DFT results

DFT-r2SCAN predicts that In2C3N6 (C2/m, No. 12) (remark: without LO-TO splitting) has a highest optical phonon frequency at Γ of 2124 1/cm.